{"compound": "strontium magnesium hydride Sr2MgH6", "space_group": "P-3m1, No. 164", "system": "Li_Mg", "method": "HSE06", "E(+/-) - E_VBM [eV]": 1.51, "E_CBM - E(+/-) [eV]": 2.21}
{"compound": "LiSr2(CN2)Br3", "space_group": "Fd-3m", "system": "interstitial Br", "method": "HSE06", "remark": "further charges may be stable", "E(+/-) - E_VBM [eV]": 1.20, "E_CBM - E(+/-) [eV]": 4.03}
{"compound": "As4 Cd1 Mg1 Si2", "space_group": "I-4, No. 82", "system": "Li_Cd, under the most favorable growth conditions for the defect", "method": "r2SCAN with HSE06 band edges", "defect formation energy at mid-gap [eV]": 0.15}
{"compound": "Ca1 Mg3 N4 Si1", "space_group": "I41/a, No. 88", "system": "Al_Si", "method": "r2SCAN with HSE06 band edges", "remark": "further charges may be stable", "ZPL position for electron capture by a center of charge 0 [eV]": 2.90, "relaxation energy E_rel (electron capture, initial charge 0) [eV]": 0.63, "average phonon energy ⟨ħω⟩ for electron trapping at a defect of charge 0 [meV]": 64, "lower bound on the Huang–Rhys factor S for electron capture in charge state 0": 9.8, "classical electron capture barrier ΔEb (initial charge 0) [eV]": 2.04, "Eem (radiative e⁻ capture, initial charge 0) [eV]": 2.27}